a single boron adatom supported on monolayer HfS$_{2}$ in the 1T phase was studied in transition-state theory on rev-vdW-DF2 (remark: the same calculation in r2SCAN+rVV10 missed its lab check on barriers; the prefactor is assumed, and may be tenfold off), where its rate per path of hopping in the easiest direction (25 °C) equals 380 s⁻¹, its rate per path of hopping in the easiest direction (100 °C) equals 54000 s⁻¹, its rate per path of hopping in the easiest direction (250 °C) equals 1.7e+07 s⁻¹ and its rate per path of hopping in the easiest direction (400 °C) equals 4.2e+08 s⁻¹.
Within transition-state theory on PBEsol with r2SCAN+rVV10's prefactor, a single Ge adatom on the Ag(111) surface (remark: the same calculation in r2SCAN+rVV10 missed its lab check on barriers) is found to have a rate per path of hopping in the easiest direction (25 °C) of 5.7e+10 s⁻¹.
Within transition-state theory on PBEsol with r2SCAN+rVV10's prefactor, a single Mg adatom on the Pt(100) surface (remark: the same calculation in r2SCAN+rVV10 missed its lab check on barriers) is found to have a rate per path of hopping in the easiest direction (25 °C) of 0.72 s⁻¹, a rate per path of hopping in the easiest direction (100 °C) of 280 s⁻¹, a rate per path of hopping in the easiest direction (250 °C) of 250000 s⁻¹ and a rate per path of hopping in the easiest direction (400 °C) of 1.1e+07 s⁻¹.
a single Co adatom on the Mg(0001) surface was studied in transition-state theory on r2SCAN+rVV10 (remark: this method missed its lab check on barriers; the search for paths was incomplete; only a scale, as the barrier is under 3 kT), where its rate per path of hopping in the easiest direction (25 °C) equals 2.9e+11 s⁻¹, its rate per path of hopping in the easiest direction (100 °C) equals 4.4e+11 s⁻¹, its rate per path of hopping in the easiest direction (250 °C) equals 7.1e+11 s⁻¹ and its rate per path of hopping in the easiest direction (400 °C) equals 9.2e+11 s⁻¹.
a single adatom of Co on Cu(111) with one quarter of its top-layer sites taken by Ge was studied in transition-state theory on RPBE with r2SCAN+rVV10's prefactor (remark: not checked against measurements; the added element's arrangement is assumed), where its rate per path of hopping in the easiest direction (25 °C) equals 6.5e+10 s⁻¹.
a single Pb adatom on the Ir(111) surface was studied in transition-state theory on r2SCAN+rVV10 (remark: this method missed its lab check on barriers), where its rate per path of hopping in the easiest direction (25 °C) equals 2.2e+10 s⁻¹.
a single Bi adatom on Au(100) was studied in transition-state theory on r2SCAN+rVV10 (remark: this method missed its lab check on barriers), where its rate per path of hopping in the easiest direction (25 °C) equals 0.011 s⁻¹, its rate per path of hopping in the easiest direction (100 °C) equals 7.6 s⁻¹, its rate per path of hopping in the easiest direction (250 °C) equals 14000 s⁻¹ and its rate per path of hopping in the easiest direction (400 °C) equals 850000 s⁻¹.
Within transition-state theory on RPBE with r2SCAN+rVV10's prefactor, a single Pd adatom on the Al(100) surface (remark: the same calculation in r2SCAN+rVV10 missed its lab check on barriers; the adatom is partly embedded, or the surface buckles under it) is found to have a rate per path of hopping in the easiest direction (25 °C) of 2.3e-07 s⁻¹, a rate per path of hopping in the easiest direction (100 °C) of 0.0018 s⁻¹, a rate per path of hopping in the easiest direction (250 °C) of 49 s⁻¹ and a rate per path of hopping in the easiest direction (400 °C) of 14000 s⁻¹.
Within transition-state theory on r2SCAN+rVV10, a single Ge adatom on monolayer 1T-SnS2 (remark: this method missed its lab check on barriers; may depend on the cell and k-mesh) is found to have a rate per path of hopping in the easiest direction (25 °C) of 2.5e+07 s⁻¹, a rate per path of hopping in the easiest direction (100 °C) of 2.7e+08 s⁻¹, a rate per path of hopping in the easiest direction (250 °C) of 4.2e+09 s⁻¹ and a rate per path of hopping in the easiest direction (400 °C) of 1.9e+10 s⁻¹.
a single Bi adatom on the Rh(111) surface was studied in transition-state theory on PBEsol (remark: the same calculation in r2SCAN+rVV10 missed its lab check on barriers), where its rate per path of hopping in the easiest direction (25 °C) equals 2e+09 s⁻¹, its rate per path of hopping in the easiest direction (100 °C) equals 7.3e+09 s⁻¹ and its rate per path of hopping in the easiest direction (250 °C) equals 3.2e+10 s⁻¹.
Within transition-state theory on HSE06//r2SCAN+rVV10 with r2SCAN+rVV10's prefactor, Pb_1 on clean GaN(10$\bar{1}$0) (remark: the same calculation in r2SCAN+rVV10 missed its lab check on barriers; assumes that the spin changes freely along the path; the prefactor is assumed, and may be tenfold off) is found to have a rate per path of hopping in the easiest direction (25 °C) of 2800 s⁻¹, a rate per path of hopping in the easiest direction (100 °C) of 170000 s⁻¹, a rate per path of hopping in the easiest direction (250 °C) of 1.8e+07 s⁻¹ and a rate per path of hopping in the easiest direction (400 °C) of 2.4e+08 s⁻¹.
a single chromium adatom supported on monolayer PtS$_{2}$ in the 1T phase was studied in transition-state theory on r2SCAN+rVV10 (remark: this method missed its lab check on barriers), where its rate per path of hopping in the easiest direction (25 °C) equals 9.7e+07 s⁻¹, its rate per path of hopping in the easiest direction (100 °C) equals 7.8e+08 s⁻¹, its rate per path of hopping in the easiest direction (250 °C) equals 8.4e+09 s⁻¹ and its rate per path of hopping in the easiest direction (400 °C) equals 3.1e+10 s⁻¹.